Calculated properties

Compound, Space group, Method, Remark, Result
Li₂ZnSc₂Se₄S, "Cm, monoclinic", DFT (PBEsol), doubtful, hole effective mass m_h* harmonically averaged over directions 1.056 m_0
In₂Ga₂AsP₂Sb, "P2, monoclinic", HSE06 hybrid DFT, -, hole effective mass m_h* harmonically averaged over directions 0.120 m_0; enthalpy of mixing ΔH_mix from the Cmm2 end members In₂Ga₂P₃Sb and In₂Ga₂As₃Sb 2.805 meV per atom
Sr₃Cu₂Mg₂P₄, "P3̄m1, trigonal", DFT (PBEsol), doubtful: the gap is so narrow that the bands may be inverted, hole effective mass m_h* harmonically averaged over directions 0.195 m_0
Hf2SnVO8, Cmm2, HSE06 hybrid DFT, doubtful, hole effective mass m_h* harmonically averaged over directions 2.228 m_0